Calculated properties

HfCoSi2(001) (space group #63), 7.8 Å thick film
functional: DFT (LDA)
remark: doubtful: it includes the strain energy of another functional's geometry
surface energy γ: 1.9 J/m2

FeCo3(11-20) (space group #166), 3.7 Å thick film
functional: MEAM (force field)
surface energy γ: 2.2 J/m2

Ti2TaBi(110) (space group #123), 9.8 Å thick film
functional: DFT-HSE06
remark: doubtful: it includes the strain energy of another functional's geometry
surface energy γ: 1.3 J/m2

TaCo6Si6 (space group P6/mmm), (10-11) surface, 10.9 Å film
functional: DFT-r2SCAN
surface energy γ: 2.3 J/m2

Ag7Cu2(100) (space group #12), 4.3 Å thick film
functional: EAM (force field)
surface energy γ: 1.1 J/m2

HfTiFeIr (space group F-43m), (110) surface, 4.4 Å film
functional: DFT-PBEsol
surface energy γ: 2.1 J/m2

Pt2Cu5(001) (space group #15), 13.6 Å thick film
functional: PET-OMat-S (machine-learned potential)
surface energy γ: 1.9 J/m2

VW3N4 (space group Imm2), (100) surface, 5.7 Å film
functional: DFT-r2SCAN
surface energy γ: 2.3 J/m2

Ga2AlAsSe3(010) (space group #8), 9.7 Å thick film
functional: PET-OMAD-S (machine-learned potential)
remark: doubtful: the cell's symmetry or starting geometry may have kept it from a lower structure
surface energy γ: 0.5 J/m2

ThNiAl(10-10) (space group #189), 12.0 Å thick film
functional: DFT-r2SCAN
surface energy γ: 1.6 J/m2

PdNiSb(110) (space group #216), 8.3 Å thick film
functional: DFT-r2SCAN
surface energy γ: 1.2 J/m2

NbMoN (space group P4/nmm), (100) surface, 6.1 Å film
functional: HISS
remark: doubtful: it includes the strain energy of another functional's geometry
surface energy γ: 3.5 J/m2

Ag2Te2Se (space group C2/m), (010) surface, 8.2 Å film
functional: DFT (LDA)
remark: doubtful: it includes the strain energy of another functional's geometry
surface energy γ: 0.6 J/m2

NiCu(10-11) (space group #166), 8.5 Å thick film
functional: DFT-r2SCAN
surface energy γ: 2.0 J/m2

Sc6RuGe2 (space group P-62m), (10-10) surface, 12.5 Å film
functional: PET-MAD-S 1.6 (machine-learned potential)
surface energy γ: 1.2 J/m2

MgSc5Se6(010) (space group #12), 17.2 Å thick film
functional: DFT-PBEsol
surface energy γ: 0.9 J/m2

Y2Sc3GaN6 (space group C2/m), (100) surface, 13.7 Å film
functional: HISS
remark: doubtful: it includes the strain energy of another functional's geometry
surface energy γ: 0.9 J/m2

Sr2CaMg3 (space group P4/mmm), (110) surface, 5.7 Å film
functional: DFT-PBEsol
surface energy γ: 0.5 J/m2

Ni6In2C(111) (space group #225), 4.3 Å thick film
functional: DFT-HSE06
remark: doubtful: it includes the strain energy of another functional's geometry
surface energy γ: 1.5 J/m2

BaSiF6 (space group Fm-3m), (110) surface, 9.0 Å film
functional: DFT-r2SCAN
surface energy γ: 0.5 J/m2

SrGeV2O8(110) (space group #12), 9.2 Å thick film
functional: PET-OMAD-S (machine-learned potential)
surface energy γ: 0.8 J/m2

MgYAu2(10-10) (space group #194), 12.0 Å thick film
functional: DFT-r2SCAN
surface energy γ: 1.4 J/m2

Rb3BAs2(110) (space group #15), 19.5 Å thick film
functional: DFT-PBEsol
surface energy γ: 0.2 J/m2

Zr2O(010) (space group #58), 8.5 Å thick film
functional: r2SCAN+D3(BJ)-ATM
surface energy γ: 2.7 J/m2

B5As3Sb2(100) (space group #5), 15.7 Å thick film
functional: DFT-PBEsol
surface energy γ: 1.7 J/m2

TiCrN(100) (space group #129), 4.4 Å thick film
functional: DFT-PBEsol
remark: doubtful
surface energy γ: 3.3 J/m2

Ti2Mo(001) (space group #139), 18.9 Å thick film
functional: EAM (force field)
surface energy γ: 1.4 J/m2

NbWMo4(100) (space group #35), 9.5 Å thick film
functional: HISS
remark: doubtful: it includes the strain energy of another functional's geometry
surface energy γ: 3.9 J/m2

Nb2RhAu2 (space group Immm), (001) surface, 14.3 Å film
functional: DFT-HSE06
remark: doubtful: it includes the strain energy of another functional's geometry
surface energy γ: 1.7 J/m2

ScTi2Zn6(10-10) (space group #191), 12.7 Å thick film
functional: r2SCAN+rVV10
surface energy γ: 2.0 J/m2

TiCu2(010) (space group #63), 4.5 Å thick film
functional: DFT-r2SCAN
remark: doubtful: it includes the strain energy of another functional's geometry
surface energy γ: 1.7 J/m2

ScPdP (space group P-62m), (10-10) surface, 17.0 Å film
functional: PET-OMAD-S (machine-learned potential)
surface energy γ: 1.7 J/m2